compound  system  functional  cell volume divided by the number of cation sites [Å3]
germanium-doped o-Hf0.5Zr0.5O2 (Pbcn), dopant content 18.8% of cation sites  fully relaxed, single Hf13Zr13Ge6O64 SQS  r2SCAN+rVV10  33.53